Computed values

cubic NaMoGa₂F₆ (Fm-3m, No. 225) was studied in HSE06, where its mass per unit volume equals 3.956 g/cm³, its mean distance to the closest neighbouring atom equals 2.260 Å, its a equals 8.551 Å and its mean distance between the gallium site and the 12 closest atoms equals 3.025 Å.
tetragonal K₂I₃BrF₂ (I4mm, No. 107) was studied in r²SCAN, where its mass per unit volume equals 3.707 g/cm³, its mean distance to the closest neighbouring atom equals 2.578 Å, its a equals 5.733 Å, its c equals 15.72 Å and its mean distance between the potassium site and the 4 closest atoms equals 2.881 Å.
Within r²SCAN, Ni9AlSn2 (P4/mmm) is found to have a mass per unit volume of 9.116 g/cm³, a mean distance to the closest neighbouring atom of 2.530 Å, an a of 3.658 Å, a c of 10.79 Å and a mean distance between the nickel site and the 12 closest atoms of 2.573 Å.
Within r²SCAN, tetragonal BaLa₂N₂ (I4/mmm, No. 139) is found to have a mass per unit volume of 5.438 g/cm³, a mean distance to the closest neighbouring atom of 2.746 Å, an a of 4.620 Å, a c of 12.68 Å and a mean distance between the lanthanum site and the 4 closest atoms of 2.452 Å.